{"formula": "Ir4EuSi3", "sg": "P4/mmm, tetragonal", "xc": "GGA-PBE", "elastic shear modulus [GPa]": 88.3, "Young's modulus [GPa]": 226}
{"formula": "Fe2OCl4", "sg": "C2/m, monoclinic", "xc": "HSE", "maximum on-site magnetic moment [μ_B]": 3.60, "μ_0M_s [T]": 0.00}
{"formula": "LuAgS2", "sg": "I4_1md, tetragonal", "xc": "HSE", "calculated E_g (direct) [eV]": 3.21}
{"formula": "CuSc2P2", "sg": "P6_3/mmc, hexagonal", "xc": "GGA-PBE", "ΔE_f [eV atom⁻¹]": -1.19}
{"formula": "cadmium selenate", "sg": "Cmcm, orthorhombic", "xc": "r²SCAN", "ΔE_f [eV atom⁻¹]": -0.99, "lab value": "CdSeO4 (phase not stated): formation enthalpy -633 kJ/mol (single crystal, 298 K)"}
{"formula": "Zn2Mg3CaP4", "sg": "P-3m1, trigonal", "xc": "r²SCAN", "ΔE_f [eV atom⁻¹]": -0.80}
{"formula": "strontium hydrogen phosphate", "sg": "P1, triclinic", "xc": "r²SCAN+rVV10", "density [g cm⁻³]": 3.62, "E_compound − E_competing phases [meV atom⁻¹]": 5, "cohesive energy per atom [eV atom⁻¹]": 5.40, "lab value": "SrHPO4 (phase not stated): density 3.54 g/cm³ (288 to 298 K)"}
{"formula": "vanadium(III) oxyfluoride", "sg": "P4_2/m, tetragonal", "xc": "GGA-PBE", "bulk modulus B [GPa]": 144}
{"formula": "UO2(OH)2·2H2O", "sg": "P2_1/c, monoclinic", "xc": "r²SCAN+rVV10", "calculated band gap [eV]": 2.95}
{"formula": "CuBrCl", "sg": "Cm, monoclinic", "xc": "GGA-PBEsol", "frontier d-electron bandwidth W [eV]": 0.90, "magnitude of the largest tight-binding hopping matrix element of the frontier d bands [eV]": 0.136, "spread of the on-site energies of the frontier d orbitals [eV]": 0.00}
{"formula": "SiCH6Br2", "sg": "P-1, triclinic", "xc": "r²SCAN+D4", "ΔE_f [eV atom⁻¹]": -0.22}
{"formula": "Ta2CN2", "sg": "P-3m1, trigonal", "case": "compare: mixture", "xc": "LDA", "calculated LDA band gap [eV]": 0.55}
{"formula": "Ba2YAlSe5", "sg": "P21/m", "xc": "r²SCAN+rVV10", "volume per atom [Å^3/atom]": 29.4}
{"formula": "NaBe(CO3)(OH)", "sg": "P2_1, monoclinic", "xc": "DD-r²SCANH", "calculated band gap [eV]": 9.77}
{"formula": "Cs2VO6As", "sg": "Pmc2_1, orthorhombic", "xc": "LDA", "volume per atom [Å^3/atom]": 17.7}
{"formula": "TlFeO2", "sg": "I-4", "xc": "r²SCAN+U", "volume per atom [Å^3/atom]": 16.6}
{"formula": "Sn2TiO6", "sg": "P4_2/mnm, tetragonal", "xc": "GGA-PBE", "density [g cm⁻³]": 5.89, "E_compound − E_competing phases [meV atom⁻¹]": 41, "cohesive energy per atom [eV atom⁻¹]": 5.43}
{"formula": "Mn2F5", "sg": "C2/m, monoclinic", "xc": "r²SCAN+U", "maximum on-site magnetic moment [μ_B]": 4.08, "μ_0M_s [T]": 0.00, "energy of the lowest non-ferromagnetic order relative to the ferromagnetic state [meV per magnetic atom]": -8}
{"formula": "Cs3NiO6", "sg": "C2, monoclinic", "xc": "r²SCAN+U", "calculated band gap [eV]": 0.59}
{"formula": "BeFe", "sg": "P6_3/mmc, hexagonal", "xc": "r²SCAN", "volume per atom [Å^3/atom]": 9.7}
{"formula": "Nb4Ba3O12", "sg": "Im-3m, cubic", "xc": "r²SCAN", "magnetic moment per atom [Bohr magnetons per atom]": 0.00}
{"formula": "Mn4TmGe2", "sg": "Cmmm, orthorhombic", "xc": "r²SCAN", "density [g cm⁻³]": 7.44, "E_compound − E_competing phases [meV atom⁻¹]": 55, "DOS at E_F [per eV per atom]": 0.43}
{"formula": "CdNaF3", "sg": "R3c, rhombohedral", "xc": "r²SCAN", "elastic shear modulus [GPa]": 21, "Young's modulus [GPa]": 57}
{"formula": "Cr3K4Br7F6", "sg": "P-6, hexagonal", "xc": "r²SCAN+U", "calculated band gap [eV]": 1.82}